Formula  Case  Theory  Remark  Dopant or impurity segregation energy, bulk Ir substitutional site as zero (negative if trapped) [eV]
Sc at the Ir Σ11 (113) symmetric tilt GB with [1-10] tilt axis (fcc)  replacing Ir at the most compressed boundary site, coverage of one solute atom per 0.86 nm²  r²SCAN  this method missed its lab check  0.05